With PET-OMat-S+D3(BJ) (machine-learned potential), we obtain for CsSrBiBr6 (P312) a volume per atom of 42.8 A^3/atom.

With r²SCAN, we obtain for BaTiP<sub>2</sub>O<sub>8</sub> (P-3m1) a volumetric mass density of 3.677 g cm⁻³, a ⟨d<sub>NN</sub>⟩ of 1.678 Å, an a of 5.155 Å, a length of lattice vector c of 7.361 Å and a mean Ti-site bond distance (CN = 6) of 1.929 Å.

Calculations on ScAg<sub>2</sub>InO<sub>4</sub> (P-3m1) with r²SCAN yield an E<sub>form</sub> of -1.87 eV atom⁻¹.

With HSE06, we obtain for Cd<sub>2</sub>MnS<sub>3</sub> (P6<sub>3</sub>mc) ((11-20) in-plane biaxial strain of +3%) (remark: not the ground state) a volume per atom of 25.3 A^3/atom.

Calculations on Rb<sub>2</sub>Li<sub>2</sub>ZrTe<sub>4</sub> (C222) with r²SCAN yield a mean electronic dielectric constant ε<sub>∞</sub> of 4.437 and a long-wavelength refractive index n<sub>∞</sub> averaged over polarisation directions of 2.107.

With PBEsol, we obtain for Zr<sub>2</sub>GeN (P6<sub>3</sub>/mmc) a calculated bandgap energy of 0.00 eV.

With r²SCAN, we obtain for InAu2AsSe4 (P1) an E<sub>form</sub> of -0.20 eV atom⁻¹.

With r²SCAN, we obtain for Ge3Pb5 (P-43m) a volume per atom of 34.3 A^3/atom.

Calculations on NaZnSO<sub>4</sub>F (C2/c) with CAM-B3LYP yield a calculated minimum direct band gap of 9.938 eV.

With HSE06, we obtain for Ga2B4As3Sb3 (P3m1) an electron effective mass of 0.19 m₀.

Calculations on NbP2 (C2/m) (+3.6% uniaxial strain along [010], other dimensions held) with optB88-vdW yield an energy difference ΔE with respect to the unstrained lattice of 15.08 meV per atom and a stress along the uniaxial loading direction (positive for tension) of 7.868 GPa.

With r²SCAN, we obtain for SrMg<sub>2</sub>AsP (P3m1) ((1+1) SL) a mean phonon thermal conductivity κ<sub>ph</sub> at a temperature of 300 K of 6.829 W/m-K, an in-plane (⊥ c) lattice thermal conductivity at room temperature of 7.468 W/m-K, a κ<sub>L</sub> along the c axis at room temperature of 5.549 W/m-K and an isotopically pure lattice thermal conductivity κ<sub>pure</sub> at room temperature, averaged over x, y and z of 6.925 W/m-K.

With TPSS, we obtain for SrGeF<sub>6</sub> (Fm-3m) (remark: doubtful: it includes the strain energy of another functional's geometry) an E<sub>form</sub> of -3.07 eV atom⁻¹.

Calculations on Nb<sub>4</sub>Mo<sub>3</sub>Pt (Pmmm) with MACE-MPA-0 (machine-learned potential) (remark: without LO-TO splitting) yield a highest optical phonon frequency at Γ of 239 cm-1.

Calculations on GaWCN (P3m1) with PET-OMat-S (machine-learned potential) yield a min. optical phonon freq. at Γ (imag. as negative) of 82.98 cm-1.

With PBEsol, we obtain for NiIn<sub>4</sub>Cu<sub>2</sub> (I4/mmm) an E<sub>form</sub> of 0.02 eV atom⁻¹.